{"formula": "Cl⁺ fragment ion production via e⁻ + GaHCl → GaH + Cl⁺ + 2e⁻ in the gas phase", "xc": "CCSD(T)//ωB97X-D3(BJ)", "remark": "not checked against measurements", "thermochemical reaction threshold ΔE(0 K) [eV]": 15.74}
{"formula": "bare Cu₂O(111) surface", "case": "ordered monolayer of the alcohol C8H18O (R-OH → RO* + H*, R = octyl, H* on a surface anion), surface density 4.84 molecules per nm², 3 in each cell", "xc": "rev-vdW-DF2", "remark": "this kind of calculation missed its lab check; such changes were mostly too negative; a non-stoichiometric surface may be more stable; not every molecule is bonded to the surface; protons moved, so the layer isn't quite the equation's product; includes a rearrangement of the surface", "change in work function after coating, taken as the vacuum-level step with band bending neglected [eV]": -1.76}
{"formula": "wurtzite GaN doped with 16.7% Gd on the cation sites", "case": "(0001) growth plane, 0% biaxial strain, one quasi-random Ga₄₀Gd₈N₄₈ simulation cell, free of domain walls", "xc": "r2SCAN+rVV10", "clamped-ion e33 [C/m²]": -0.89, "internal-strain part of the piezoelectric stress constant e33 [C/m²]": 2.10, "frozen-ion elastic constant C33 [GPa]": 388}
{"formula": "Si3Ge (P-4m2) with Al on 2.08% of the Ge sites (2.5×10²⁰ cm⁻³)", "case": "ordered alloy, periodic array of neutral dopants, at the undoped r2SCAN lattice, no spin-orbit coupling", "xc": "DFT (r2SCAN)", "remark": "the same calculation in HSE06 missed its lab check", "rigid-band optical mass of the undoped host at the same hole density [m0]": 0.317, "unscreened plasma energy of the undoped host in the rigid-band approximation at the same hole concentration [eV]": 1.05}
{"formula": "t-Hf₀.₅Zr₀.₅O₂:Mg (P42/nmc) with 3.12% Mg on the cation sublattice and 1.56% charge-compensating V_O on the O sublattice", "case": "-3% biaxial strain relative to the polar phase's (001) plane, lowest-energy orientation for this phase, one Zr₁₆Hf₁₅MgO₆₃ SQS cell", "xc": "r2SCAN+rVV10", "unit-cell volume per cation site [Å³]": 32.41, "mean of the two in-plane normal stresses (positive in tension) [GPa]": -9.2}
{"formula": "SiH2(NEt2)2 adsorbed on hydroxylated monoclinic ZrO2(-111), with 4.5 bridging OH per nm²", "case": "molecular adsorption, coverage 0.75 nm⁻²", "xc": "r2SCAN+rVV10", "remark": "a bond of the surface opens", "Bader net charge on the adsorbed molecule or its fragments [e]": 0.22, "E_vac(after adsorption) − E_vac(before adsorption) [eV]": -0.26}
{"formula": "Cl atom loss from gaseous SeHCl to form SeH", "xc": "B2GP-PLYP-D3(BJ)//ωB97X-D3(BJ)", "remark": "not checked against measurements", "bond dissociation energy D_0 [eV]": 2.41}
{"formula": "cubic calcium difluoride", "case": "zinc substituting for calcium (ZnCa), each chemical potential set to the energy per atom of the pure element", "xc": "rev-vdW-DF2 with HSE06 band edges", "remark": "not checked against measurements", "formation energy ΔEf with the Fermi level at the center of the bandgap [eV]": 5.68, "equilibrium charge state for a mid-gap Fermi level [e]": 0.00}
{"formula": "(0001) surface of β-Si₃N₄ with 6.0 OH and 6.0 NH groups per square nanometre", "case": "dicarbonyl(cyclopentadienyl)(ethyl)ruthenium adsorbed, simulation cell cross-section 1.50 nm²", "xc": "optB88-vdW//r2SCAN+rVV10", "remark": "not checked against measurements; the slab has a lower form", "molecular adsorption energy (negative if bound) [eV]": -0.82}
{"formula": "H₂S on bare tetragonal rutile SnO₂(110)", "case": "coverage 0.78 per nm², reacted: split into SH (on Sn) and H (on O), 1 S-H bond opened", "xc": "rev-vdW-DF2//r2SCAN+rVV10", "remark": "not checked against measurements; depends on the slab's thickness", "reactive adsorption energy E_ads vs. gas-phase adsorbate (more negative = stronger binding) [eV]": -1.84}
{"formula": "MeOH adsorbed on amorphous SiO2 with 4.1 Si-CH3 per nm²", "case": "molecular adsorption, coverage 0.69 nm⁻²", "xc": "r2SCAN+rVV10", "remark": "one small patch, and a learned potential made the glass", "Bader net charge on the adsorbed molecule or its fragments [e]": -0.01, "E_vac(after adsorption) − E_vac(before adsorption) [eV]": 0.21}
{"formula": "Ta", "sg": "Im-3m", "case": "under a constant hydrostatic tension of 2 GPa, in tension along [111], other stresses relaxed, stress and strain counted from the hydrostatic state", "xc": "DFT-PBEsol", "remark": "past the first instability in r2SCAN", "true tensile stress at 35% strain [GPa]": 29.0, "true tensile stress at 37.5% strain [GPa]": 28.9, "true tensile stress at 40% strain [GPa]": 27.6}